Calculated properties

Within LDA, ordered HgSe0.8Te0.2 [I-4m2, tetragonal] is found to have a heat of formation of -0.18 eV per atom.
Within r2SCAN, LaRu2As2 [I4/mmm] (remark: doubtful: it includes the strain energy of another functional's geometry) is found to have a heat of formation of -0.87 eV per atom.
tetragonal Nb4N3 was studied in LDA (remark: doubtful: it includes the strain energy of another functional's geometry), where its heat of formation equals -1.38 eV per atom.
Within PBEsol, InS (indium monosulfide) [Pnma, orthorhombic] is found to have a heat of formation of -0.45 eV per atom. Measurements on InS (Pnnm) find a formation enthalpy of -138.1 kJ/mol (298.15 K).